r2SCAN ΔSCF on r2SCAN+rVV10 geometries predicts that an Al atom (bonded to 3 C, and to O of the surface) of intact adsorbed AlMe3 on 4H-SiC(0001) surface whose top silicon atoms each carry one chemisorbed OH (adsorbed at a surface density of 1.02 × 10¹⁴ per cm²) (remark: not checked against measurements; an idealized termination) has an Al 2p3/2 XPS binding energy relative to that of Al with 3 C neighbours in trimethylaluminium vapour of -2.15 eV, an initial-state effect on the Al 2p3/2 CLBE shift, referenced to Al bonded to 3 C in AlMe3 vapor of -0.84 eV and a ΔEFS, final-state Al 2p3/2 shift relative to Al with 3 C neighbours in free trimethylaluminium of -1.31 eV.
HSE06 on r2SCAN geometries gives an O atom (bonded to 3 In and 1 Zn; 3.68 Å from the defect) at interstitial H (charge +1; as a hydroxyl; nearest metals Zn at 2.3 Å, In at 2.4 Å, In at 2.6 Å, In at 2.7 Å and In at 3.5 Å) in non-crystalline In–Ga–Zn oxide with [In]:[Ga]:[Zn] = 3:2:1 (remark: such values missed their lab check; a learned potential made the glass) a C_Q(¹⁷O) of 2.43 MHz.
transition-state theory with Eckart tunneling on ωB97M-V//ωB97X-D3(BJ) gives the gas-phase protolysis WO2Cl2 + CH3C(O)OH → WO2(CH3C(O)O)Cl + HCl (remark: this method missed its lab check on rates; a lower saddle may exist) a base-10 logarithm of the high-pressure-limit probability of reaction per collision at 100 °C of -8.8, a base-10 logarithm of the high-pressure-limit probability of reaction per collision at 200 °C of -8.1, a base-10 logarithm of the high-pressure-limit probability of reaction per collision at 300 °C of -7.6 and a base-10 logarithm of the high-pressure-limit probability of reaction per collision at 400 °C of -7.3.
hybrid DFT (HSE06) predicts that Ge on Al's site next to Y on Al's site in alpha-Al2O3 in R-3c (charge 0, spin 1/2, about C3 symmetry, nucleus: O with 3 Al at 1.84 to 1.96 Å and 1 Ge at 1.98 Å, 1.98 Å from the atom with the most spin, mean of 3 alike) (remark: this charge is never the stable one) has a ¹⁷O principal hyperfine coupling constant (smallest in magnitude) of -110 MHz, a ¹⁷O HFC principal value Aii (second largest in magnitude) of -110 MHz, a largest-magnitude principal value of the ¹⁷O hyperfine tensor of -166 MHz and an A_iso^core(¹⁷O) of 13.6 MHz.